Calculated properties

SnPtS4, ultrathin sheet by GGA-PBEsol -> hole effective mass (harmonic mean over directions) 0.458 m_0
PbBi2TiO6 (R32), at 6 GPa by mBJ -> hole effective mass (harmonic mean over directions) 0.732 m_0
GaAl2Sb3 (Imm2) by r²SCAN -> hole effective mass (harmonic mean over directions) 0.144 m_0
Li2NbBiO6 (R3) by r²SCAN -> hole effective mass (harmonic mean over directions) 2.012 m_0
Cs2SnICl5 (I4mm) by GGA-PBE -> hole effective mass (harmonic mean over directions) 1.271 m_0
CdZn2Al2O6 (R3m) by r²SCAN -> hole effective mass (harmonic mean over directions) 1.456 m_0
BiNbTe5 (Pm) by GGA-PBE (remark: doubtful) -> hole effective mass (harmonic mean over directions) 0.436 m_0
BaCaYTaO6 (F-43m) by WC (remark: doubtful) -> hole effective mass (harmonic mean over directions) 1.402 m_0
α-CdIn2Se4, +1% biaxial strain in the (001) plane, other dimensions held by GGA-PBEsol -> hole effective mass (harmonic mean over directions) 0.763 m_0, strain energy 1.253 meV/atom, avg. in-plane stress (+ = tension) 0.772 GPa
TiSnS4 (P3m1) by PBE+D3(BJ) (remark: doubtful) -> hole effective mass (harmonic mean over directions) 0.756 m_0
As3N5 (Imm2), +1.2% biaxial strain in the (100) plane by GGA-PBEsol -> hole effective mass (harmonic mean over directions) 1.406 m_0, strain energy 1.248 meV/atom, avg. in-plane stress (+ = tension) 1.663 GPa
Li8PbO6 (R-3) by GLLB-SC (remark: doubtful) -> hole effective mass (harmonic mean over directions) 2.222 m_0
CaBrCl (P2/m), -2.4% biaxial strain in the (001) plane by GGA-PBE (remark: doubtful) -> hole effective mass (harmonic mean over directions) 1.526 m_0
In3TeSeS (Cm) by LDA -> hole effective mass (harmonic mean over directions) 0.177 m_0
LiGaO2 (P4/mmm), +1.6% uniaxial strain along [001], other dimensions held by LAK -> hole effective mass (harmonic mean over directions) 1.281 m_0, strain energy 3.063 meV/atom, stress along the uniaxial loading direction (positive for tension) 8.805 GPa
ordered Ge0.25Si0.75O2 (C2/m), at 2 GPa by GGA-PBEsol -> hole effective mass (harmonic mean over directions) 1.237 m_0